Calculated properties

At the r²SCAN level, VAl (space group Cmmm, no. 65) shows a cell volume per atom of 14.5 Å³/atom.

According to r²SCAN, K2TlGdI6 (space group C2, no. 5) has a cell volume per atom of 48.9 Å³/atom.